First-principles data

r2SCAN+rVV10 gives C9H10N2OS (P21) an electrons per atom (filled shells, N 2p) of 3.6, a band centre from the valence band top (filled shells, N 2p) of -3.63 eV, an electrons per atom (filled shells, S 3p) of 1.9 and a band centre from the valence band top (filled shells, S 3p) of -7.40 eV.
r2SCAN+U+rVV10 predicts that Cr₃SCl₇ (P3m1, trigonal) has an electron effective mass of 1.80 electron masses.
r²SCAN predicts that Sr₄Pt₂Cu (R3̄m, rhombohedral) has a field gradient Vzz (Cu) of -0.20 ×10²¹ V/m², a field gradient's asymmetry (Cu) of 0.00, a quadrupole coupling size (Cu) of 1.04 MHz and a highest NQR line (Cu) of 0.520 MHz.
r²SCAN predicts that Nb₆Zn₇ (R3̄m, rhombohedral) has an interband ε2 (0.5 eV) of 79, an interband ε2 (0.75 eV) of 53, an interband ε2 (1 eV) of 49, an interband ε2 (1.25 eV) of 38, an interband ε2 (1.5 eV) of 32 and an interband ε2 (2 eV) of 26.